Computed values

[PBE+D3(BJ)] NaCl-type cadmium sulfide, neutral Cd_i defect, 32-atom supercell, S-rich conditions (remark: doubtful: it includes the strain energy of another functional's geometry): formation energy = 3.25 eV
[GGA-PBE] GeSiN2O (P21), neutral Li interstitial, 30-atom cell, from the pure elements (remark: doubtful: it includes the strain energy of another functional's geometry): formation energy = 0.47 eV